[r2SCAN] LaPdCu [C2/m]: volume = 21 Å³/atom
[r2SCAN+rVV10] KBiSn2F8 [P2/m]: volume = 16 Å³/atom